Task: estimate the DFT-r2SCAN result for osmium-189 Mössbauer spectra of orthorhombic Yb$_{2}$OsB$_{6}$ [Pbam].
Answer: Os Mössbauer isomer shift with respect to the ¹⁸⁹Ir source -0.13 mm/s, eQV_zz(Os) 4.85 mm/s, EFG V$_{zz}$ (Os) 6.80 ×10²¹ V/m² and asymmetry parameter of the electric field gradient at Os 0.87

Task: estimate the DFT-r2SCAN result for osmium-189 Mössbauer spectra of tetragonal Ti$_{2}$NiOsSb$_{2}$ [I-42d].
Answer: Os Mössbauer isomer shift with respect to the ¹⁸⁹Ir source -0.33 mm/s, eQV_zz(Os) 1.08 mm/s, EFG V$_{zz}$ (Os) 1.52 ×10²¹ V/m² and asymmetry parameter of the electric field gradient at Os 0.00

Task: estimate the DFT-r2SCAN result for osmium-189 Mössbauer spectra of tetragonal La$_{2}$Ni$_{3}$OsSi$_{4}$ [P-4m2].
Answer: Os Mössbauer isomer shift with respect to the ¹⁸⁹Ir source -0.32 mm/s and eQV_zz(Os) -0.19 mm/s

Task: estimate the DFT-r2SCAN result for the Mössbauer hyperfine parameters of 189Os in WOsCsO6 [Imma].
Answer: Os Mössbauer isomer shift with respect to the ¹⁸⁹Ir source -0.01 mm/s, eQV_zz(Os) -10.97 mm/s, EFG V$_{zz}$ (Os) -15.4 ×10²¹ V/m² and asymmetry parameter of the electric field gradient at Os 0.14

Task: estimate the DFT-r2SCAN result for osmium-189 Mössbauer spectra of tetragonal CeOs$_{2}$Si$_{2}$ [I4/mmm].
Answer: Os Mössbauer isomer shift with respect to the ¹⁸⁹Ir source 0.06 mm/s, eQV_zz(Os) 11.04 mm/s, EFG V$_{zz}$ (Os) 15.5 ×10²¹ V/m² and asymmetry parameter of the electric field gradient at Os 0.00

Q: What does DFT-r2SCAN give for the 189Os Mössbauer spectrum of Mo2OsB2 [Pnnm]?
A: The Os Mössbauer isomer shift with respect to the ¹⁸⁹Ir source is -0.23 mm/s, the eQV_zz(Os) is 12.48 mm/s, the EFG V$_{zz}$ (Os) is 17.5 ×10²¹ V/m² and the asymmetry parameter of the electric field gradient at Os is 0.66.

Q: What does DFT-r2SCAN give for the 189Os Mössbauer spectrum of Y2OsB6 [Pbam]?
A: The Os Mössbauer isomer shift with respect to the ¹⁸⁹Ir source is 0.06 mm/s, the eQV_zz(Os) is 3.96 mm/s, the EFG V$_{zz}$ (Os) is 5.56 ×10²¹ V/m² and the asymmetry parameter of the electric field gradient at Os is 0.88.

Q: What does DFT-r2SCAN give for osmium-189 Mössbauer spectra of orthorhombic LuOs$_{2}$Al$_{10}$ [Cmcm]?
A: The Os Mössbauer isomer shift with respect to the ¹⁸⁹Ir source is 0.10 mm/s, the eQV_zz(Os) is -3.54 mm/s, the EFG V$_{zz}$ (Os) is -4.97 ×10²¹ V/m² and the asymmetry parameter of the electric field gradient at Os is 0.70.